{"compound": "Ca2AlCrF10 (calcium aluminum chromium fluoride)", "space_group": "P-1, triclinic", "method": "DFT (PBEsol)", "maximum site-projected spin moment [Bohr magnetons]": 2.314, "E_mix (ref. CaCrF5 and CaAlF5, both C2/c) [meV per atom]": 1.387}
{"compound": "Mo3VS4Te4", "space_group": "Pm", "system": "As substituting for Te (site 3 of 4), 1 in 8", "method": "PET-OMAD-S (machine-learned potential)", "remark": "doubtful: it includes the strain energy of another functional's geometry", "ΔE_sub [eV]": 0.07}
{"compound": "La-Ag-Al compound La4AgAl", "space_group": "P4/mmm, tetragonal", "system": "(110) surface, thickness t = 10.9 Å", "method": "r2SCAN+rVV10", "surface energy σ [J m-2]": 0.92}
{"compound": "In2Si2O7", "space_group": "Fd-3m", "system": "Ir substituting for In, 1 in 8", "method": "SevenNet-0 (machine-learned potential)", "ΔE_sub [eV]": 3.63}
{"compound": "Pd6Sn2Si (palladium tin silicide)", "space_group": "P-62m, hexagonal", "system": "(10-10) surface, thickness t = 12.0 Å", "method": "r2SCAN meta-GGA", "calculated VBM–CBM gap [eV]": 0.00}
{"compound": "TiSn2PtS8 (titanium tin platinum sulfide)", "space_group": "P2/m, monoclinic", "system": "neutral S vacancy (next to 2 Sn and 1 Ti), 24-atom supercell", "method": "r2SCAN+D3(BJ)", "average outward relaxation of the first-neighbor shell around the defect [angstrom]": 0.069, "maximum atomic displacement in the host lattice [angstrom]": 0.338}
{"compound": "wolframite-type NiMoO4", "system": "(001) surface, thickness t = 9.7 Å", "method": "BEEF-vdW", "remark": "not the ground state", "CBM depth below vacuum [eV]": 6.32}
{"compound": "Ir-Au-Sn compound IrAuSn4", "system": "(101) film, ~11 Å thick ({111} of the parent cubic lattice), outermost Sn replaced by Pb", "method": "r2SCAN meta-GGA", "WF [eV]": 3.80}